Within WC, the strontium indium selenide SrIn2Se4 [I422] is found to have a reciprocal of the direction-averaged inverse hole effective mass of 0.661 m₀, a G_VRH of 18.12 GPa, a Hill-averaged Young's modulus of 45.69 GPa, a C11 of 48.12 GPa and a C12 of 20.68 GPa. Within DFT (r2SCAN), the rubidium potassium sodium fluoride Rb2KNa3F6 [C2] is found to have an average distance from Na to its 5 nearest neighbors of 2.276 Å and an average distance from K to its 5 nearest neighbors of 2.481 Å. Within DFT-PBEsol, MgAg6Al [P-6m2] is found to have a lowest optical-branch frequency at the BZ center (negative for an imaginary mode) of 55.74 cm-1, a 300 K lattice-scattering resistivity in the basal plane of 6.882 μΩ·cm, a ρ_ph(300 K) along c of 4.549 μΩ·cm, a λ_e-ph of 0.264 and an electron mean free path λ (300 K) of 20.21 nm. Zr2TaC2N [I4/mmm] was studied in BEEF-vdW, where its formation enthalpy equals -0.96 eV atom⁻¹.